We ran r2SCAN+rVV10 on (Sb, N) co-doped anatase TiO2 (1 Sb_Ti + 1 N_O in 8 f.u.) (most stable configuration found, fully relaxed cell, Cm symmetry, parent anatase axes a ≤ b) (remark: not checked against measurements; includes local shifts around the defects) and found that its polar displacement parallel to a averaged over titanium sites is 0.000 angstrom, its average Ti polar off-centering along b is 0.003 angstrom, its average polar displacement of Ti along c is 0.017 angstrom and its polarization P from ionic displacements and formal charges is 3.0 μC/cm².

We ran PBEsol on Zr-substituted Ruddlesden-Popper Sr3Ti2O7 (1 Zr on Ti sites per 2 f.u.) (stress-free, space group C2, the ideal Ruddlesden-Popper cell's axes a ≤ b) (remark: not checked against measurements; its symmetry isn't settled; includes local shifts around the defects) and found that its polar displacement parallel to a averaged over titanium sites is 0.000 angstrom, its average Ti polar off-centering along b is 0.000 angstrom and its average polar displacement of Ti along c is 0.007 angstrom.

We ran r2SCAN+rVV10 on a perovskite superlattice with SrTiO3 and BaZrO3 layered parallel to the (110) plane (1 and 1 cation planes in turn, stress-free, space group Fmm2, pseudocubic axes a ≤ b) (remark: not checked against measurements; omits the quantum motion that keeps real SrTiO3 non-polar) and found that its polar displacement parallel to a averaged over titanium sites is 0.000 angstrom, its average Ti polar off-centering along b is 0.000 angstrom and its average polar displacement of Ti along c is 0.216 angstrom.

We ran r2SCAN+rVV10 on a (100)-oriented TiO2/HfO2 superlattice in the rutile structure (period of 3 + 3 cation planes, relaxed to zero stress, P2, referred to the parent rutile axes) (remark: not checked against measurements; undoped rutile TiO2 comes out much too soft) and found that its polar displacement parallel to a averaged over titanium sites is 0.000 angstrom, its average Ti polar off-centering along b is 0.000 angstrom and its average polar displacement of Ti along c is 0.199 angstrom.

We ran PBEsol on anatase TiO2 with 2 Y for Ti and 1 Mo for Ti in 8 formula units (lowest arrangement found, stress-free, space group P1, the ideal anatase cell's axes a ≤ b) (remark: not checked against measurements; the anatase cell is partly reconstructed; includes local shifts around the defects) and found that its polar displacement parallel to a averaged over titanium sites is 0.003 angstrom, its average Ti polar off-centering along b is 0.125 angstrom and its average polar displacement of Ti along c is 0.011 angstrom.

We ran r2SCAN+rVV10 on perovskite-type SrTiO3 in which magnesium replaces 1 of the titanium atoms and lanthanum replaces 2 of the strontium atoms in 8 formula units (zero-stress geometry in P1, lowest-energy atomic arrangement found, axes chosen so that apc ≤ bpc ≤ cpc) (remark: not checked against measurements; functionals disagree on how polar it is; omits the quantum motion that keeps real SrTiO3 non-polar; includes local shifts around the defects) and found that its polar displacement parallel to a averaged over titanium sites is 0.023 angstrom, its average Ti polar off-centering along b is 0.030 angstrom and its average polar displacement of Ti along c is 0.036 angstrom.

We ran r2SCAN+rVV10 on rutile TiO2 with 1 O replaced by N and 1 interstitial hydrogen in a supercell of 8 formula units (lowest in energy of the arrangements tried, relaxed to σij = 0, Cm space group, indexed on the ideal rutile cell with a ≤ b) (remark: not checked against measurements; undoped rutile TiO2 comes out much too soft; includes local shifts around the defects) and found that its polar displacement parallel to a averaged over titanium sites is 0.067 angstrom, its average Ti polar off-centering along b is 0.021 angstrom, its average polar displacement of Ti along c is 0.000 angstrom and its polarization P from ionic displacements and formal charges is 14.3 μC/cm².

We ran r2SCAN+rVV10 on rutile TiO2 with 1 Ti replaced by La and 1 interstitial hydrogen in a supercell of 8 formula units (lowest-energy configuration found, relaxed to zero stress, space group P1, parent rutile axes with a ≤ b) (remark: not checked against measurements; the rutile cell is partly reconstructed; undoped rutile TiO2 comes out much too soft; includes local shifts around the defects) and found that its polar displacement parallel to a averaged over titanium sites is 0.024 angstrom, its average Ti polar off-centering along b is 0.038 angstrom, its average polar displacement of Ti along c is 0.018 angstrom and its polarization P from ionic displacements and formal charges is 7.5 μC/cm².

We ran r2SCAN+rVV10 on a rutile cell of 8 TiO2 formula units with 2 Ti replaced with Al and 1 O atom removed (lowest-energy configuration found, (110) film strained 50% of the way to the MoO2 lattice, space group Cm, ideal rutile axes with a ≤ b) (remark: not checked against measurements; undoped rutile TiO2 comes out much too soft; includes local shifts around the defects) and found that its polar displacement parallel to a averaged over titanium sites is 0.026 angstrom, its average Ti polar off-centering along b is 0.026 angstrom and its average polar displacement of Ti along c is 0.035 angstrom.

When perovskite SrTiO3 ((110) film clamped to the lattice of SrRuO3, space group Cc, pseudocubic axes a ≤ b) is calculated with PBEsol (remark: not checked against measurements; functionals disagree on how polar it is; omits the quantum motion that keeps real SrTiO3 non-polar), the polar displacement parallel to a averaged over titanium sites is 0.050 angstrom, the average Ti polar off-centering along b is 0.050 angstrom and the average polar displacement of Ti along c is 0.061 angstrom.

We ran r2SCAN+rVV10 on a rutile cell of 12 TiO2 formula units with 1 Ti replaced with Zn and 1 O atom removed (zero-stress geometry in Pm, lowest-energy atomic arrangement found, directions of the perfect rutile cell, taking a ≤ b) (remark: not checked against measurements; undoped rutile TiO2 comes out much too soft; includes local shifts around the defects) and found that its polar displacement parallel to a averaged over titanium sites is 0.004 angstrom, its average Ti polar off-centering along b is 0.004 angstrom and its average polar displacement of Ti along c is 0.059 angstrom.

When rutile TiO2 with 2 Ga for Ti and 1 O vacancy in 8 formula units (lowest arrangement found, (110) film clamped to the lattice of IrO2, space group P1, the ideal rutile cell's axes a ≤ b) is calculated with LDA (remark: not checked against measurements; for one orientation of the dopants; undoped rutile TiO2 comes out much too soft; includes local shifts around the defects), the polar displacement parallel to a averaged over titanium sites is 0.111 angstrom, the average Ti polar off-centering along b is 0.047 angstrom and the average polar displacement of Ti along c is 0.086 angstrom.